## W₂Mo₂SeTe₇ [No. 156]
SevenNet-l3i5 (machine-learned potential) results
remark: doubtful: it includes the strain energy of another functional's geometry
enthalpy of formation: -0.24 eV/atom

## CoNi3Se4 [P-43m]
r²SCAN results
enthalpy of formation: -0.29 eV/atom

## Pt₅Au [No. 65]
r²SCAN results
enthalpy of formation: 0.04 eV/atom

## α-Bi₂SeO₅
HSE06+D3(BJ) results
enthalpy of formation: -1.12 eV/atom
experiment: formation enthalpy = -884.5 kJ/mol, or -1.146 eV/atom (polycrystal, 298.15 K, decomposition equilibrium)

## Fe₅GaSi₂ [No. 139]
PET-OMat-S (machine-learned potential) results
enthalpy of formation: -0.28 eV/atom

## MgIn2Te4 [Ama2]
MACE-MPA-0 (machine-learned potential) results
enthalpy of formation: -0.51 eV/atom

## Pb₅MgSe₃Te₃ [No. 156]
PBEsol results
enthalpy of formation: -0.53 eV/atom

## ThFe₂Si₂ [No. 139]
PET-OMat-S (machine-learned potential) results
enthalpy of formation: -0.71 eV/atom